When La2 Ru1 (Pnma) is calculated with r2SCAN meta-GGA, the mass density is 7.52 g/cm3, the energy above the convex hull of competing phases is -31 meV atom⁻¹, the E$_{coh}$ is 5.04 eV per atom and the DOS(E$_F$) is 0.61 per eV per atom. When Cs1 Cu3 O2 (P$\bar{3}$m1) is calculated with r2SCAN meta-GGA, the magnetic moment is 0.00 Bohr magnetons per atom. We ran r2SCAN+rVV10 on gallium(III) sulfide (P6$_3$cm) and found that its magnetic moment is 0.00 Bohr magnetons per atom. When B1 Be2 N4 P1 (P2$_1$/c) is calculated with r2SCAN meta-GGA, the volume per atom is 7.5 Å³ per atom.